Calculated properties

At the PET-OMat-S (machine-learned potential) level, HfGe2Si3N8 in Cm (+1.6% uniaxial strain along [001]) shows a volume of 10.1 Å³ per atom.